[r2SCAN] CoIr2Zn (space group R3m): plasma frequency = 6.08 eV, root-mean-square Fermi velocity = 5.49 ×10⁵ m/s, ρ·λ = 8.62 ×10⁻¹⁶ Ω m², minimum unscreened plasma frequency = 4.53 eV, largest principal value of ω_p = 6.72 eV, resistivity–mean free path product along the best axis = 7.01 ×10⁻¹⁶ Ω m²
[r2SCAN] Ca6Ir2Ag (space group Immm): volume per atom = 28 Å³ per atom
[r2SCAN] Sr2Rh3AuSn4 (space group P-4m2): worst-axis resistivity scaling figure of merit ρ_0 × λ = 36.2 ×10⁻¹⁶ Ω m²
[r2SCAN] InGaMoO6 (space group P4_2nm): avg. Bader charge (In) = 2.04 e, avg. Bader charge (Ga) = 2.06 e, avg. Bader charge (Mo) = 2.92 e, avg. Bader charge (O) = -1.17 e
[HSE06] Li2Tl2NpS4 (space group C2/m): calculated E_g^dir = 2.44 eV
[r2SCAN] Yb5Ni4Ge10 (space group P4/mbm): Ge 4s electron count per atom (filled states) = 1.3, occupied Ge 4s band center relative to the Fermi level = -8.68 eV, Ge 4p electron count per atom (filled states) = 2.7, occupied Ge 4p band center relative to the Fermi level = -3.15 eV
[r2SCAN+SOC] Ni9Ga2Sb (space group P4/mmm): magnetocrystalline anisotropy coefficient = -0.054 MJ/m³, MCA energy = -0.0058 meV per magnetic atom
[r2SCAN+SOC] Mn2GaCr3O8 (space group R-3m): chromium orbital moment m_orb for S ∥ c = -0.025 μ_B, Cr orbital magnetic moment (spin quantization axis along a) = -0.024 μ_B